Q: What does DFT-HSE06 give for FeAl₂ (001) (Fddd) (FeAl₂ termination above FeAl₂, from the bulk band edges)?
A: The ionization energy is 4.4 eV.

Task: estimate the DFT-HSE06 result for Zn₂GaPN₄ (110) (I-4) (half a plane of ZnGa termination above N, from the bulk band edges).
Answer: ionization energy 6.6 eV